DFT results

Q: What does CHGNet 0.3.0 (machine-learned potential) give for In3AlP2As2 [P3m1] (-3% uniaxial strain along [1-100])?
A: The energy relative to the unstrained cell is 1.659 meV/atom and the uniaxial stress, positive in tension is -0.761 GPa.

Q: What does SevenNet-0 (machine-learned potential) give for Ga₂SrB₂N [I4/mmm]?
A: The volume is 14.0 Å³ per atom.